## α-cristobalite SiO2(101) with a single-silanol density of 4.9 nm⁻², band of the O-H stretch of hydrogen-bonded OH bonded to Si and Zr (one mode per cell) at the reacting site after the step O-SiMe3* + ZrCl4 → O-ZrCl3* + SiMe3Cl (earlier: SiMe3(NMe2) binds at O-H and loses NMe2 as HNMe2), computational cell 1.6 nm² in area
r2SCAN+rVV10 results
remark: not checked against measurements; the product may have lower forms
infrared intensity (per cell, field normal to the surface): 0.0 km/mol

## monoclinic hafnium dioxide (space group P2_1/c), complex formed by W replacing Hf and Zr replacing Hf, charge 0, spin 1, about C1 symmetry, nucleus: Hf with 7 O at 2.04 to 2.25 Å, 3.42 Å from the atom with the most spin
r2SCAN on HSE06 geometries results
net spin on the atom (in its Voronoi cell): 0.008 electrons